First-principles data

TM gives NbVBr6 in Fm-3m a DOS within ~0.2 eV of EF of 0.579 states/eV per atom, a spin polarisation near the Fermi level of -86.87 % and a maximum local spin moment of 2.474 Bohr magnetons.
HSE06 hybrid DFT gives Co5Ga4Al in P4/mmm (uniaxial [110] strain of +0.75%) (remark: doubtful: the average over energy may be far from the value at the Fermi level itself, and can even change the other way) a DOS within ~0.2 eV of EF of 0.270 states/eV per atom.
SOGGA11 gives Hf2GaC in R3m a DOS within ~0.2 eV of EF of 0.262 states/eV per atom and an average Fermi velocity of 6.025 10⁵ m/s.
HISS+SOC gives Ta6IrRh in Pm-3 (in the Mo6IrRh lattice) a DOS within ~0.2 eV of EF of 0.271 states/eV per atom.
DFT-LDA gives UPtIn in P-62m a DOS within ~0.2 eV of EF of 2.200 states/eV per atom, a spin polarisation near the Fermi level of 80.98 % and a maximum local spin moment of 1.837 Bohr magnetons.
rSCAN predicts that 1T-MoS2 (under 4 GPa) has a DOS within ~0.2 eV of EF of 0.388 states/eV per atom and an average Fermi velocity of 4.159 10⁵ m/s.
r2SCAN meta-GGA gives Pd5CdSb in P4/mmm (in the Pd5InSb lattice) a DOS within ~0.2 eV of EF of 0.324 states/eV per atom.
PBEsol+SOC predicts that LaSb in P4/mmm (in the PuSb lattice) has a DOS within ~0.2 eV of EF of 0.744 states/eV per atom.